{"compound": "near-interface Si dangling bond with three Si back-bonds at HfSiO₄/Si(001)", "system": "0.6 Å into the Si from interface 1, the upper (001) face of Si against HfSiO4, total charge 0, reaction: Si-H → H in one of that atom's back bonds", "method": "HISS + transition-state theory with a kT/h prefactor", "remark": "one path at one site in one model; the same calculation in HSE06 missed its lab check", "log10 of the zero-point-corrected forward rate per second (at 125 °C)": -10.8, "log10 of the zero-point-corrected forward rate per second (at 400 °C)": -0.9, "log10 of the zero-point-corrected reverse rate per second (at 125 °C)": 10.9, "log10 of the zero-point-corrected reverse rate per second (at 400 °C)": 11.9}